First-principles data

LDA+U gives MgHg2Pb2S5 (Imm2) a mean atomic volume of 27.4 A^3/atom.

TPSSh predicts that Li2LuBiTe4 (P2/m) has a computed VBM–CBM gap of 1.79 eV.

PBEsol predicts that TiAlO3 (R-3) has a mean atomic volume of 9.5 A^3/atom.

r²SCAN+rVV10 gives Hg7S3Te4 (Imm2) (remark: doubtful: it includes the strain energy of another functional's geometry) a formation energy from the elements of -0.17 eV per atom.

r²SCAN gives LaCu2Ga3 (P6/mmm) (remark: without LO-TO splitting) a top zone-centre optical mode of 242 1/cm.

HSE06 predicts that Y5RuAl4 (P4/mmm) (remark: doubtful: it includes the strain energy of another functional's geometry) has a formation energy from the elements of -0.52 eV per atom.

r²SCAN predicts that Rb3BiSe4 (I-43m) has a formation energy from the elements of -0.92 eV per atom.

r²SCAN gives BaSrGe (F-43m) a Voigt–Reuss–Hill shear modulus of 13.76 GPa, an E_Hill of 35.09 GPa, an elastic modulus C11 of 56.72 GPa, an elastic modulus C12 of 10.60 GPa and an elastic modulus C44 of 9.61 GPa.

PET-OMat-S (machine-learned potential) gives Cu4Zn2Ge2Se5S3 (P1) a formation energy from the elements of -0.39 eV per atom.

LDA predicts that Hf2NiGa (P4/mmm) has a density of electronic states g(E) within roughly 0.2 eV on either side of the Fermi level of 0.807 states/eV per atom and an average electron speed at the Fermi level of 3.324 10⁵ m/s.

r²SCAN predicts that WSb2 (I4/mcm) has a cell parameter a of 6.612 Å, a c-axis lattice parameter of 5.752 Å, a volumetric mass density of 11.29 g/cm³, a mean distance to the closest neighbouring atom of 2.881 Å and a mean interatomic distance between tungsten and its 10 nearest neighbouring atoms of 2.882 Å.

rMS-RPBEl predicts that AlPd3 (Pm-3m) has a mean atomic volume of 14.5 A^3/atom.